monoclinic HfO2 (P21/c), Hg on Hf's site, charge -1, spin 1/2, about C1 symmetry, nucleus: Hf with 7 O at 2.05 to 2.26 Å, 2.08 Å from the atom with the most spin
functional: r2SCAN on HSE06 geometries
remark: the isotropic part lacks core polarization
¹⁷⁷Hf Fermi contact hyperfine interaction: -14.6 MHz
dipolar ¹⁷⁷Hf hyperfine coupling constant T (A∥ = a_iso + 2T): 1.15 MHz